{"compound": "amorphous mixed oxide of indium, gallium and zinc in the atomic proportions 3:1:2", "system": "In atom (bonded to 6 O; 3.85 Å from the defect) at an O vacancy holding one H (charge -1; as H on metal; the missing O was bonded to 1 In and 3 Zn; nearest metals Zn at 1.7 Å, Zn at 1.9 Å, In at 2.0 Å, Zn at 2.1 Å and Zn at 3.3 Å)", "method": "LAK on r2SCAN geometries", "remark": "such values missed their lab check, which had only other elements; a learned potential made the glass; it may ionize in a larger cell; metals trap two of the electrons, and in HSE06 such forms are almost never as stable as charge +1", "indium-115 quadrupolar coupling C_Q [MHz]": 174}
{"compound": "amorphous In-Ga-Zn oxide (In:Ga:Zn = 2:2:1)", "system": "In atom (with a share of the trapped electrons; neighbours O at 2.07, 2.26, 2.37 and 2.56 Å; nearest metal In at 2.82 Å; 3.34 Å from the defect) at interstitial H (charge -1; as a hydroxyl; nearest metals In at 2.6 Å, Ga at 2.7 Å, In at 2.8 Å, Ga at 2.8 Å and In at 2.8 Å)", "method": "LAK on r2SCAN geometries", "remark": "such values missed their lab check, which had only other elements; a learned potential made the glass; metals trap two of the electrons, and in HSE06 such forms are almost never as stable as charge +1; includes a lasting rearrangement of the glass", "indium-115 quadrupolar coupling C_Q [MHz]": -421, "EFG asymmetry parameter η": 0.53}
{"compound": "am-In2O3", "system": "In atom (with a share of the trapped electrons; neighbours O at 2.16, 2.19, 2.24, 2.28 and 2.30 Å; nearest metal In at 3.06 Å; 2.09 Å from the defect) at an O vacancy with one H 2.8 Å away (charge -1; as H on metal; the missing O was bonded to 4 In; the metals nearest to the vacant site are In at 1.8 Å, In at 2.1 Å, In at 2.1 Å, In at 2.6 Å and In at 3.7 Å)", "method": "LAK on r2SCAN geometries", "remark": "such values missed their lab check, which had only other elements; a learned potential made the glass; it may ionize in a larger cell; metals trap two of the electrons, and in HSE06 such forms are almost never as stable as charge +1", "indium-115 quadrupolar coupling C_Q [MHz]": 142, "EFG asymmetry parameter η": 0.53}
{"compound": "In-Zn-O in the amorphous phase (In:Zn at. ratio 2:1)", "system": "In atom (bonded to 6 O; 3.48 Å from the defect) at an O vacancy holding one H (charge +1; as H on metal; the missing O was bonded to 1 In and 2 Zn; nearest metals Zn at 1.9 Å, In at 1.9 Å, Zn at 2.4 Å, In at 3.4 Å and In at 3.5 Å)", "method": "HSE06 on r2SCAN geometries", "remark": "such values missed their lab check, which had only other elements; a learned potential made the glass", "indium-115 quadrupolar coupling C_Q [MHz]": -144}
{"compound": "amorphous In-Ga-Zn oxide (In:Ga:Zn = 2:3:1)", "system": "In atom (bonded to 5 O at 2.09 to 2.23 Å), defect-free, quenched sample 7", "method": "HSE06 on r2SCAN geometries", "remark": "such values missed their lab check, which had only other elements; a learned potential made the glass", "indium-115 quadrupolar coupling C_Q [MHz]": 287}
{"compound": "amorphous mixed oxide of indium, gallium and zinc in the atomic proportions 3:2:1", "system": "In atom (bonded to 6 O; 3.97 Å from the defect) at an O vacancy (charge 0; the missing O was bonded to 2 In, 1 Ga and 1 Zn; nearest metals Zn at 1.5 Å, Ga at 1.7 Å, In at 2.2 Å, In at 2.7 Å and In at 3.2 Å)", "method": "HSE06 on r2SCAN geometries", "remark": "such values missed their lab check, which had only other elements; a learned potential made the glass", "indium-115 quadrupolar coupling C_Q [MHz]": -171}
{"compound": "amorphous mixed oxide of indium, gallium and zinc in the atomic proportions 10:1:1", "system": "In atom (neighbours O at 2.10, 2.16, 2.17 and 2.36 Å; H at 1.85 Å; nearest metal Zn at 2.96 Å; 1.85 Å from the defect) at an O vacancy with one H 3.6 Å away (charge -1; as H on metal; the missing O was bonded to 3 In and 1 Zn; the metals nearest to the vacant site are In at 1.7 Å, In at 2.0 Å, In at 2.3 Å, In at 3.5 Å and In at 3.9 Å)", "method": "LAK on r2SCAN geometries", "remark": "such values missed their lab check, which had only other elements; a learned potential made the glass; it may ionize in a larger cell; metals trap two of the electrons, and in HSE06 such forms are almost never as stable as charge +1", "indium-115 quadrupolar coupling C_Q [MHz]": -136, "EFG asymmetry parameter η": 0.65}
{"compound": "amorphous mixed oxide of indium, gallium and zinc in the atomic proportions 2:1:3", "system": "In atom (bonded to 5 O; to 6 O without the defect; 2.59 Å from the defect) at an O vacancy holding one H (charge +1; as H on metal; the missing O was bonded to 3 In and 1 Zn; nearest metals In at 2.0 Å, In at 2.1 Å, Zn at 2.5 Å, In at 2.6 Å and Zn at 3.2 Å)", "method": "HSE06 on r2SCAN geometries", "remark": "such values missed their lab check, which had only other elements; a learned potential made the glass", "indium-115 quadrupolar coupling C_Q [MHz]": -282}
{"compound": "amorphous In-Ga oxide (In:Ga = 1:1)", "system": "In atom (bonded to 5 O; 3.88 Å from the defect) at an O vacancy holding two H (charge 0; as two H on metals; the missing O was bonded to 3 In and 1 Ga; nearest metals In at 1.9 Å, In at 2.1 Å, Ga at 2.4 Å, In at 2.5 Å and In at 3.9 Å)", "method": "HSE06 on r2SCAN geometries", "remark": "such values missed their lab check, which had only other elements; a learned potential made the glass; the sign means little, as η is near 1", "indium-115 quadrupolar coupling C_Q [MHz]": -131}
{"compound": "amorphous In-Ga oxide (In:Ga = 3:1)", "system": "In atom (bonded to 6 O at 2.13 to 2.35 Å), defect-free, quenched sample 8", "method": "r²SCAN", "remark": "such values missed their lab check, which had only other elements; a learned potential made the glass", "indium-115 quadrupolar coupling C_Q [MHz]": 144, "EFG asymmetry parameter η": 0.44}
{"compound": "amorphous In-Ga oxide (In:Ga = 2:1)", "system": "In atom (bonded to 6 O; to 5 O without the defect; 2.56 Å from the defect) at interstitial H (charge -1; as a hydroxyl; nearest metals In at 2.5 Å, In at 2.6 Å, In at 2.7 Å, Ga at 2.8 Å and Ga at 3.1 Å)", "method": "LAK on r2SCAN geometries", "remark": "such values missed their lab check, which had only other elements; a learned potential made the glass; metals trap two of the electrons, and in HSE06 such forms are almost never as stable as charge +1; includes a lasting rearrangement of the glass; the sign means little, as η is near 1", "indium-115 quadrupolar coupling C_Q [MHz]": -305}
{"compound": "In-Zn-O in the amorphous phase (In:Zn at. ratio 5:1)", "system": "In atom (bonded to 5 O at 2.10 to 2.17 Å), defect-free, quenched sample 6", "method": "r²SCAN", "remark": "such values missed their lab check, which had only other elements; a learned potential made the glass", "indium-115 quadrupolar coupling C_Q [MHz]": 283, "EFG asymmetry parameter η": 0.45}
{"compound": "amorphous mixed oxide of indium, gallium and zinc in the atomic proportions 5:1:6", "system": "In atom (bonded to 4 O at 2.02 to 2.15 Å), defect-free, quenched sample 7", "method": "r²SCAN", "remark": "such values missed their lab check, which had only other elements; a learned potential made the glass", "indium-115 quadrupolar coupling C_Q [MHz]": 270, "EFG asymmetry parameter η": 0.57}
{"compound": "In-Ga-O in the amorphous phase (In:Ga at. ratio 1:2)", "system": "In atom (bonded to 5 O; to 6 O without the defect; 3.34 Å from the defect) at interstitial H (charge -1; as H on metal; nearest metals Ga at 1.8 Å, In at 2.1 Å, In at 2.4 Å, In at 3.3 Å and Ga at 3.5 Å)", "method": "HSE06 on r2SCAN geometries", "remark": "such values missed their lab check, which had only other elements; a learned potential made the glass; usually not the lowest form at this charge; includes a lasting rearrangement of the glass", "indium-115 quadrupolar coupling C_Q [MHz]": 411}
{"compound": "melt-quenched amorphous InGaZnO4 (quench rate 3 K/ps)", "system": "In atom (bonded to 4 O and 1 H; to 5 O without the defect; 1.35 Å from the defect) at an O vacancy with one H 2.1 Å away (charge -1; as H on metal; the missing O was bonded to 2 In, 1 Ga and 1 Zn; the metals nearest to the vacant site are In at 1.3 Å, In at 2.1 Å, Ga at 2.3 Å, Zn at 2.7 Å and Ga at 3.4 Å)", "method": "r²SCAN", "remark": "such values missed their lab check, which had only other elements; a learned potential made the glass; metals trap two of the electrons, and in HSE06 such forms are almost never as stable as charge +1", "indium-115 quadrupolar coupling C_Q [MHz]": 261, "EFG asymmetry parameter η": 0.30}
{"compound": "amorphous In-Ga-Zn oxide (In:Ga:Zn = 5:1:3)", "system": "In atom (neighbours O at 2.12, 2.12, 2.16, 2.19, 2.33 and 2.46 Å; nearest metal Zn at 3.23 Å; 3.67 Å from the defect) at interstitial H (charge +1; as a hydroxyl; nearest metals Ga at 2.3 Å, In at 2.5 Å, Ga at 2.8 Å, In at 2.9 Å and Zn at 3.0 Å)", "method": "HSE06 on r2SCAN geometries", "remark": "such values missed their lab check, which had only other elements; a learned potential made the glass; includes a lasting rearrangement of the glass", "indium-115 quadrupolar coupling C_Q [MHz]": 227, "EFG asymmetry parameter η": 0.75}